First-principles data

r2SCAN meta-GGA run on reduced-density amorphous InGaZnO4 (ρ = 5.24 g cm⁻³), O atom (bonded to 1 In, 1 Ga and 1 Zn; 2.89 Å from the defect) at interstitial H (charge -1; as H on metal; nearest metals Ga at 1.6 Å, Ga at 1.8 Å, Ga at 2.6 Å, Zn at 2.7 Å and Zn at 3.4 Å) (remark: such values missed their lab check; a learned potential made the glass; usually not the lowest form at this charge) finished: quadrupole coupling C_Q of ¹⁷O = 5.37 MHz, field-gradient asymmetry η = 0.26